First-principles data

compound, system, method, remark, net Bader charge on the Hf atom [e], net Bader charge of all ligands [e], outward relaxation of the Hf atom [Å], shortest Hf–surface bond length [Å], number of surface atoms still bonded to the Hf atom
"F-covered monoclinic HfO2(-111), 18.3 F atoms/nm²", "top Hf atom (originally bonded to 6 F; already out on the surface, 6.3 Å from its lattice site) carrying 3 NH2 (the surface has 3 F fewer), in a rebuilt form of the surface, 1.31 nm² cell", r2SCAN+rVV10, "the surface has many rebuilt forms, and lower ones may exist; the surface is metastable, as it has a lower form", 2.70, -1.67, -0.69, 2.21, 1
HfF4(-111), "top Hf atom (originally bonded to 6 F) carrying 2 OCH3 (the surface has 2 F fewer), 1.78 nm² cell", r2SCAN+rVV10, a state may be metastable, 2.79, -1.19, 0.00, 2.11, 3